Computed values

formula & symmetry & method & result \\
\hline
Hf2TiNi3PdAs4 & Pm & r2SCAN & bulk resistivity times mean free path along the axis where the product is largest 252 ×10⁻¹⁶ Ω m² \\
Sc$_3$AgZn$_8$ & P3m1 & r2SCAN & bulk resistivity times mean free path along the axis where the product is largest 26.3 ×10⁻¹⁶ Ω m² \\
ScCo$_4$Sn$_4$Ge$_2$ & I$\bar{4}$2m & r2SCAN & bulk resistivity times mean free path along the axis where the product is largest 25.7 ×10⁻¹⁶ Ω m²; spin polarization of the current 31 % \\
Ba5YTe6 & C2/m & r2SCAN+rVV10 & bulk resistivity times mean free path along the axis where the product is largest 65.9 ×10⁻¹⁶ Ω m² \\
HfMoSb$_4$ & Cm & r2SCAN & bulk resistivity times mean free path along the axis where the product is largest 947 ×10⁻¹⁶ Ω m² \\
Ba$_2$Pd$_3$Si$_5$ & Ibam & r2SCAN & bulk resistivity times mean free path along the axis where the product is largest 28.4 ×10⁻¹⁶ Ω m² \\
NiAg$_3$Al$_6$ & Pnnm & r2SCAN & bulk resistivity times mean free path along the axis where the product is largest 24.1 ×10⁻¹⁶ Ω m² \\
Nb$_2$RuPd & P4/mmm & r2SCAN & bulk resistivity times mean free path along the axis where the product is largest 6.57 ×10⁻¹⁶ Ω m² \\
CaPd$_2$Ga & R$\bar{3}$m & r2SCAN & bulk resistivity times mean free path along the axis where the product is largest 18.7 ×10⁻¹⁶ Ω m² \\
Rh4PtIn5 & P4/mmm & r2SCAN & bulk resistivity times mean free path along the axis where the product is largest 17.0 ×10⁻¹⁶ Ω m² \\
Bi$_6$ZrO$_{12}$ & R$\bar{3}$ & r2SCAN & bulk resistivity times mean free path along the axis where the product is largest 198 ×10⁻¹⁶ Ω m²; spin polarization of the current -90 % \\
VW$_2$Mo$_5$ & I4/mmm & r2SCAN & bulk resistivity times mean free path along the axis where the product is largest 7.80 ×10⁻¹⁶ Ω m² \\